DFT results

[r2SCAN meta-GGA] Co2 Pd2 Pt1 [Cmcm]: calculated band gap = 0.00 eV
[r2SCAN meta-GGA] Mg3 O12 Pb1 Ti4 [R-3]: electronic permittivity by r2SCAN = 4.49
[r²SCAN+rVV10] Al1 Ni1 Pt2 [P4/mmm]: energy of formation = -0.70 eV/atom
[the study of adsorption in HSE06+D4 (starting from r²SCAN's structures)] nickel monoboride [I41/amd], (112) surface: adsorption energy of H by HSE06+D4 = -0.46 eV, adsorption energy of CO by HSE06+D4 = -1.39 eV, adsorption energy of H less that of CO by HSE06+D4 = 0.94 eV
[r2SCAN meta-GGA] Li1 Mn3 Nb8 O16 [P3m1]: density = 5.65 g/cm³, energy above competing phases = 63 meV/atom, cohesive energy = 6.30 eV/atom, states at Fermi level = 0.13 per eV per atom
[r2SCAN meta-GGA] Ge1 Li4 Mg2 S8 Si3 Te4 [P1]: density = 3.08 g/cm³, cohesive energy = 3.65 eV/atom
[r²SCAN+rVV10] S4 Si1 Sr2 [P21/m]: bulk modulus = 42 GPa
[vdW-DF-cx] Mo1 Te4 W1 [Cm]: volume = 24.9 Å³/atom
[r2SCAN meta-GGA] Gd3 H8 Lu4 O8 Sc1 [P-4] (remark: the magnetic order is undecided): net moment = 0.29 μB/atom
[r2SCAN meta-GGA] beta-gallium(III) oxide, spin polarisation off: energy of formation = -2.09 eV/atom; vs expt.: Ga2O3 (C2/m): formation enthalpy = -1079.5 kJ/mol, or -2.2377 eV/atom
[r2SCAN meta-GGA] N3 Ta1 W2 [P3121]: bulk modulus = 337 GPa
[r2SCAN meta-GGA] Al3 B1 N4 [I-42m], (110) surface: surface energy = 2.08 J/m2